Task: estimate the r²SCAN ΔSCF result for Ag on Ti's site in tetragonal SrTiO3 (I4/mcm) (charge -3, atom: Ti with 6 O at 1.78 to 2.05 Å, 3.9 Å from the defect) (remark: such values missed their lab check, which had only other elements).
Answer: initial-state part of the Ti 2p shift (relative to the perfect crystal) -0.61 eV